Calculated properties

formula & space group & theory & result \\
\hline
RuSi & C2/m & r²SCAN & bulk modulus K 260 GPa \\
Hf$_{3}$In$_{4}$ & P4/mbm, no. 127 & r²SCAN & average interband ε₂ between 800 and 2500 nm 44 \\
Hg$_{2}$MnF$_{8}$ & C2/m, no. 12 & r2SCAN+U & effective DOS N$_{v}$ (T = 300 K) 8e+20 per cm³; energy separation to the next valence band of the same spin 0.15 eV; E$_{VBM}$ − E$_{VBM}$(opposite spin) 0.02 eV \\
Sc$_{2}$HfCo$_{2}$ & Cmmm, no. 65 & r²SCAN & absolute value of the spin moment μ$_{S}$ at the Sc site (SOC included) 0.20 μ_B; absolute value of the spin moment μ$_{S}$ at the Hf site (SOC included) 0.21 μ_B; absolute value of the spin moment μ$_{S}$ at the Co site (SOC included) 1.28 μ_B \\
Nb$_{4}$Ga$_{2}$CN & P-3m1, no. 164 & r²SCAN & shear modulus G 96.0 GPa; modulus of elasticity in tension 248 GPa; Poisson's coefficient ν 0.29; crystallographic density D$_{x}$ 7.89 g/cm³; B 197 GPa; elastic anisotropy index Aᵁ 0.53 \\
Rb$_{2}$SbBr$_{5}$ & I4mm, no. 107 & r2SCAN+rVV10 & calculated lowest direct bandgap including spin-orbit interaction 3.07 eV \\
C$_{13}$H$_{12}$Br$_{2}$N$_{4}$OPb & P-1, no. 2 & r2SCAN+rVV10 & mean Pb Bader volume 23.6 Å³; mean C Bader volume 9.4 Å³; mean O Bader volume 16.2 Å³; mean N Bader volume 13.3 Å³; mean H Bader volume 6.2 Å³; mean Br Bader volume 40.6 Å³ \\
Cu2MgSiS4 & Pmn21 & r²SCAN & effective mass of electrons along the crystallographic a axis 0.26 m_e; m$_{e}$* along c 0.29 m_e; electron effective mass along b 0.36 m_e \\
Mg$_{6}$Ga$_{10}$Al & P-31m, no. 162 & r²SCAN & unscreened free-carrier plasma energy ħω_p 7.09 eV; lowest of the three principal unscreened plasma energies 7.02 eV; energy of the lowest-lying plasmon 13.31 eV; −ε′/ε″ (633 nm) 1.6; solar absorptance of an opaque sample 14 %; visible light transmittance of a 10 nm film 12 % \\
CsAgSiO$_{3}$ & C2/m, no. 12 & HSE & calculated minimum direct energy gap 3.64 eV; calculated band gap including spin-orbit coupling 3.63 eV \\
Gd$_{2}$H$_{2}$I$_{3}$Br & P3m1, no. 156 & r2SCAN+rVV10 & EFG tensor eigenvalue V$_{zz}$ for Br 2.02 ×10²¹ V/m²; Br quadrupolar asymmetry parameter η$_{Q}$ 0.01; magnitude of the Br quadrupole coupling constant 15.1 MHz; highest zero-field quadrupole resonance frequency of the Br nuclei 7.55 MHz \\
Ce$_{2}$EuS$_{2}$F$_{4}$ & I4/mmm, no. 139 & r²SCAN & electron occupation of the 5d subshell per cerium atom 1.2; normalized first moment of the occupied Ce 5d projected density of states about E$_{F}$ -4.86 eV; electron occupation of the 4f subshell per cerium atom 1.2; normalized first moment of the occupied Ce 4f projected density of states about E$_{F}$ -1.01 eV; electron occupation of the 5d subshell per europium atom 0.7; normalized first moment of the occupied Eu 5d projected density of states about E$_{F}$ -7.92 eV \\
Cs2SbCl6 & I41/amd & r2SCAN+rVV10 & heat of formation -1.70 eV per atom \\
Ca$_{2}$Eu$_{2}$Bi$_{2}$O & I4/mmm, no. 139 & r2SCAN+rVV10 & shortest Eu–O bond length 2.42 Å; shortest Ca–O bond length 2.77 Å; shortest Ca–Bi bond length 3.20 Å \\
Mg$_{2}$CoBr$_{6}$ & P-31m, no. 162 & r2SCAN+U+rVV10 & Neel temperature 3.7 K; mean-field estimate of the ordering temperature 5.1 K; Weiss temperature θ$_{W}$ -5.1 K; magnon bandwidth W 0.88 meV \\
double perovskite LiBa$_{2}$OsO$_{6}$ & - & r²SCAN & shear modulus G 45.7 GPa; modulus of elasticity in tension 118 GPa; Poisson's coefficient ν 0.29; crystallographic density D$_{x}$ 7.10 g/cm³; B 95.2 GPa; elastic anisotropy index Aᵁ 1.2 \\